At the ωB97M-V/SMD//B3LYP-D4 with 12 explicit outer waters level, the aqueous species Cu(CH2N5)2(OH)(H2O)2⁻ (square pyramidal, doublet, ligand bound by 2 ring N; ligand, in any protonation state: 5-aminotetrazolate) shows an intrinsic atomic orbital charge summed over the explicit outer waters of -0.51 e.